When Os2AsP3 in Pm is calculated with r²SCAN shifted to the HSE06 gap, the calculated absorption onset relative to the band gap is 0.43 eV, the direct optical absorption onset E_onset at 10 μm⁻¹ is 2.18 eV, the direct absorption coefficient at 589 nm is 7.9 per μm and the theoretical maximum power conversion efficiency of a 0.5 μm thick solar cell from direct absorption is 19.6 %.
When Pb3(PO4)2 (lead phosphate) in C2/c, #15 is calculated with r2SCAN, the bulk modulus B_0 is 42 GPa. In experiments on Pb3(PO4)2 (trigonal high-pressure phase, R-3m), the bulk modulus is 43.93 GPa (298 K, fit to data at 1.8-6 GPa, extrapolated to zero pressure, compression).
We ran r2SCAN on AgGa2O2(PO4) in C2/c, #15 and found that its electron effective mass at 6° from c* is 0.38 m₀, its electron m* (∥ b) is 0.42 m₀ and its m_e* at 6° from a is 0.43 m₀.
We ran HSE06 on HfRhZnAl in F-43m, #216 and found that its calculated band gap E_g is 0.0 eV.
We ran HSE06 on Sr2Rh2O7 in Fd-3m, #227 and found that its calculated band gap E_g is 0.0 eV.
We ran r2SCAN on Nb6RuPd in Pm-3 and found that its reflectance (λ = 450 nm) is 63 %, its reflectance (λ = 550 nm) is 68 %, its reflectance (λ = 633 nm) is 69 % and its reflectance (λ = 650 nm) is 70 %.
When UHCl2 in P63/mmc, #194 is calculated with r²SCAN+rVV10, the EFG tensor eigenvalue V_zz for H is -0.49 ×10²¹ V/m², the quadrupole asymmetry parameter for hydrogen is 0.02, the magnitude of the H quadrupole coupling constant is 0.034 MHz, the frequency of the uppermost H NQR line is 0.026 MHz, the EFG tensor eigenvalue V_zz for Cl is -0.61 ×10²¹ V/m² and the quadrupole asymmetry parameter for chlorine is 0.46.
We ran r²SCAN+rVV10 on C16H32N8O4PtS4 in P-1, #2 and found that its calculated minimum direct band gap is 2.46 eV and its bandgap calculated with spin–orbit coupling (SOC) is 2.46 eV.